We ran r²SCAN+U on BaYbFe4O7 [P21] and found that its electron density of states mass is 10 m_e, its effective density of conduction states at 300 K is 8e+20 per cm³, its distance to the next conduction band of its spin is 0.00 eV, its distance to the conduction bottom of the other spin is 1.35 eV, its hole mass is 22 m_e and its hole density of states mass is 9.6 m_e.
We ran r2SCAN on Ag2SrSe2 [#139] and found that its electron density of states mass is 0.15 m_e, its effective density of conduction states at 300 K is 1.4e+18 per cm³, its distance to the next conduction band is 1.23 eV, its hole mass is 1.0 m_e, its hole density of states mass is 3.3 m_e and its effective density of valence states at 300 K is 1.5e+20 per cm³.
We ran r²SCAN+rVV10 on InAgTeSe [#9] and found that its electron density of states mass is 0.067 m_e, its effective density of conduction states at 300 K is 4.3e+17 per cm³, its distance to the next conduction band is 1.89 eV, its hole mass is 0.48 m_e, its hole density of states mass is 0.56 m_e and its effective density of valence states at 300 K is 1e+19 per cm³.
We ran r²SCAN+rVV10 on AlHg2KS4 [#23] and found that its electron density of states mass is 0.30 m_e, its effective density of conduction states at 300 K is 4.1e+18 per cm³, its distance to the next conduction band is 2.82 eV, its hole mass is 1.8 m_e, its hole density of states mass is 2.0 m_e and its effective density of valence states at 300 K is 7.3e+19 per cm³.
When GaFeLiF6 [#102] is calculated with r²SCAN+U, the electron density of states mass is 0.59 m_e, the effective density of conduction states at 300 K is 1.1e+19 per cm³, the distance to the next conduction band of its spin is 0.32 eV, the hole density of states mass is 33 m_e, the effective density of valence states at 300 K is 4.7e+21 per cm³ and the distance to the next valence band of its spin is 0.00 eV.
We ran r²SCAN+U on Fe4ErBaO7 [#5] and found that its electron density of states mass is 7.5 m_e, its effective density of conduction states at 300 K is 5.1e+20 per cm³, its distance to the next conduction band of its spin is 0.52 eV, its hole mass is 5.6 m_e, its hole density of states mass is 4.4 m_e and its effective density of valence states at 300 K is 2.3e+20 per cm³.
When Pt3Hf3As4 [#220] is calculated with r2SCAN, the electron density of states mass is 2.3 m_e, the effective density of conduction states at 300 K is 8.8e+19 per cm³, the distance to the next conduction band is 0.00 eV, the hole mass is 1.2 m_e, the hole density of states mass is 6.7 m_e and the effective density of valence states at 300 K is 4.4e+20 per cm³.
We ran r2SCAN on EuGeN2 [I-42d] and found that its electron density of states mass is 0.20 m_e, its effective density of conduction states at 300 K is 2.2e+18 per cm³, its distance to the next conduction band of its spin is 0.23 eV, its distance to the conduction bottom of the other spin is 0.36 eV, its hole mass is 23 m_e and its hole density of states mass is 11 m_e.
We ran r²SCAN+U on MnBaP2O7 [#2] and found that its electron density of states mass is 0.56 m_e, its effective density of conduction states at 300 K is 1e+19 per cm³, its distance to the next conduction band of its spin is 0.51 eV, its hole density of states mass is 19 m_e, its effective density of valence states at 300 K is 2.1e+21 per cm³ and its distance to the next valence band of its spin is 0.00 eV.
We ran r²SCAN+rVV10 on Cd2GeS4 [I-42m] and found that its electron density of states mass is 0.25 m_e, its effective density of conduction states at 300 K is 3.2e+18 per cm³, its distance to the next conduction band is 1.25 eV, its hole mass is 1.1 m_e, its hole density of states mass is 1.6 m_e and its effective density of valence states at 300 K is 4.9e+19 per cm³.
When CsCrCl3 (cesium chromium trichloride) [#15] is calculated with r²SCAN+U+rVV10, the electron density of states mass is 10 m_e, the effective density of conduction states at 300 K is 7.9e+20 per cm³, the distance to the next conduction band of its spin is 0.00 eV, the hole mass is 28 m_e, the hole density of states mass is 19 m_e and the effective density of valence states at 300 K is 2e+21 per cm³.
We ran r²SCAN+U on V2MgO2F6 [#5] and found that its electron density of states mass is 5.5 m_e, its effective density of conduction states at 300 K is 3.2e+20 per cm³, its distance to the next conduction band of its spin is 0.39 eV, its distance to the conduction bottom of the other spin is 0.86 eV, its hole mass is 16 m_e and its hole density of states mass is 11 m_e.